KRb3Pt2H4 (space group P-4m2), -0.8% uniaxial strain along [100] by PBEsol → energy difference ΔE with respect to the unstrained lattice 0.146 meV per atom, uniaxial tensile stress (negative in compression) -0.231 GPa